DFT results

Compound  Symmetry  Case  Theory  Result
Hf3Se(131) slab  Cmcm, No. 63  -  r2SCAN meta-GGA  surface formation energy 1.55 J/m²
Cu3Pd2Ni3  P4mm, No. 99  -  r2SCAN meta-GGA  modulus of rigidity 69 GPa; modulus of elasticity in tension 185 GPa
InMoO3  R32  start: HSE06  spin-polarised G0W0 from HSE06 (with PBEsol+U's spin-orbit coupling added)  fundamental gap from one-shot GW on top of HSE06 including spin–orbit effects 2.30 eV; conduction-band-edge exchange splitting ΔE_ex (G₀W₀/HSE06 + SOC) 0.00 eV; HSE06+G0W0+SOC energy of the lowest empty d level relative to the conduction band minimum 1.31 eV
PtFe5  P-3m1, No. 164  -  r2SCAN meta-GGA  modulus of rigidity 82 GPa; modulus of elasticity in tension 215 GPa